single fluorine atom adsorbed on a suspended InSe monolayer by DFT-HSE06 (remark: the same atoms are lower as another defect; such sites, shapes and spins missed their lab check) => total spin magnetisation (q = +1) 0.0 Bohr magnetons, dNN(F–In), q = +1 1.95 Å, atomic charge of F by Bader partitioning, total charge +1 -0.74 e, total spin magnetisation (q = 0) 1 Bohr magnetons, dNN(F–In), q = 0 1.96 Å, Δz of F above the outermost atomic plane (q = 0) 2.46 Å